First-principles data

| crystal | symmetry | case | theory | remark | result |
|---|---|---|---|---|---|
| Ba2MgN6Si6O6 | R-3 | - | r2SCAN | - | hole mass (harmonic mean over directions) 3.081 m_e |
| cubic perovskite cesium cadmium fluoride | Pm-3m | - | PBEsol+D3(BJ) | - | electron effective mass 0.40 m_e |
| monoclinic CN2Nb2W2 | C2 | Imm2-type ordering | r2SCAN | - | lattice constant a 6.117 Å; lattice constant b 8.665 Å; lattice constant c 4.305 Å; density 12.16 g/cm³; mean distance to the nearest neighbour 2.149 Å |
| monoclinic Al3CoCu2LiScZr | Pm | - | r2SCAN | - | bulk modulus 98 GPa |
| monoclinic N3Zr4 | C2/m | - | r2SCAN+SOC | doubtful: it includes the strain energy of another functional's geometry | formation energy -1.7 eV/atom |
| hexagonal MgSe6Zn5 | P-62m | - | WC | doubtful: it includes the strain energy of another functional's geometry | formation energy -0.6 eV/atom |
| cubic Ba2O6SnTi | Fm-3m | -4.5% [110] uniaxial strain, lateral dimensions fixed | r2SCAN | - | calculated smallest direct gap 3.561 eV |
| orthorhombic Cd2Mg2S2SeTe | Amm2 | - | PET-OMat-S (machine-learned potential) | - | lowest optical phonon at the zone centre (negative if imaginary) 37.31 cm⁻¹ |
| tetragonal Cu2NbTi3 | P4/mmm | - | PET-OMat-S (machine-learned potential) | - | volume 16 Å³/atom |
| Bi12O20Zr sillenite | - | - | MACE-MPA-0 (machine-learned potential) | without LO-TO splitting | highest zone-center phonon 630 cm-1 |
| Ag2Li2MoO4 | C2/m | on the lattice of Na2Li2MoO4 | N12 | - | density of states within about 0.2 eV of the Fermi level 0.238 states/eV per atom; spin polarisation near the Fermi level 64.89 %; largest spin moment on one atom 0.607 μB |
| α-yttrium disilicate | - | +1% [001] uniaxial strain, lateral dimensions fixed | r2SCAN | - | energy relative to the unstrained cell 0.775 meV/atom; uniaxial stress, positive in tension 2.039 GPa |